Simulation summary

Q: What does RPBE give for migration of the complex of substitutional Mn and a vacancy on Rh sites along the Σ3 (111) symmetric tilt grain boundary about [1-10] in CsCl-structured RhAl (remark: not checked against measurements; a path might leave an antisite behind)?
A: The migration barrier (along [1-10]) is 2.00 eV, the migration barrier (along [11-2]) is 2.00 eV, the migration barrier in the easiest direction minus the bulk's is -1.22 eV and the migration barrier in the easiest direction minus the bulk's, plus the segregation energy is -1.48 eV.

Task: estimate the DD-r²SCAN result for S on O's site next to Sn on Si's site in α-quartz SiO2 (P3221) (net spin 1 μB at charge +3 and 0 μB at charge +2, in a metastable form at charge +3) (remark: it has rearranged away from the named sites; one charge is never the lowest (negative U); an unsure charge correction; such barriers missed their lab check, and real ones can be far lower).
Answer: classical capture barrier from the configuration-coordinate curves (hole capture at charge +2) 0.05 eV and Marcus capture barrier (hole capture at charge +2) 0.04 eV

Q: What does LDA on PBEsol geometries give for randomly distributed Ti_Si substitutional defects in TiSi (No. 62) (6% Si-site defects, equivalent to 3.1 in every 100 lattice sites, spins initialized ferromagnetically) (remark: relaxed without spin)?
A: The density of states at the Fermi level is 0.54 states/(eV atom).

Q: What does r²SCAN on HSE06 geometries give for the Bi–vacancy pair (E center) in diamond-cubic Ge (at the measured lattice, charge 0, spin 1/2, about Cs symmetry, nucleus: Ge with 4 Ge at 2.45 to 2.48 Å, 4.2 Å from the atom with the most spin, mean of 2 alike) (remark: probably depends on the cell's size; sensitive to the k-mesh)?
A: The net spin on the atom (in its Voronoi cell) is 0.021 electrons.